Simulation summary

We ran PBEsol on orthorhombic Al2GaN3(100) (Cmc21) (d_slab = 14.1 Å) and found that its electron affinity is 3.16 eV.